{"formula": "RaAuTeF", "sg": "P4/nmm", "xc": "DFT-LDA", "calculated smallest direct gap [eV]": 0.228}
{"formula": "SrLu2S2H4", "sg": "I4/mmm", "case": "+1% uniaxial deformation along [100]", "xc": "HLE17", "calculated smallest direct gap [eV]": 2.969}
{"formula": "CuIn2SbSe2", "sg": "I-4m2", "xc": "HISS", "calculated smallest direct gap [eV]": 0.651, "hole mass (harmonic mean over directions) [m_e]": 0.177}
{"formula": "wurtzite AlSb", "sg": "P6_3mc", "xc": "DFT-LDA", "calculated smallest direct gap [eV]": 0.904, "observed": "AlSb (F-43m): smallest direct gap 2.22 eV (300 K, optical)"}